DFT results

compound & space group & system & functional & ionization potential (IP) [eV] \\
\hline
PtNiS4 & P2/m & sheet, 1 layer & HSE06+D3(BJ) & 6.59 \\
RbMoPO5Cl(100) surface & P4/nmm & d_slab = 12.9 Å & PBEsol & 5.04 \\
pyrite-type SnN$_2$ (0 0 1) surface & - & d$_{slab}$ = 12.7 Å & HSE06 & 4.50 \\
Al$_3$PAs$_2$ (1 0 0) surface & No. 5 & d$_{slab}$ = 5.9 Å & r2SCAN & 5.56 \\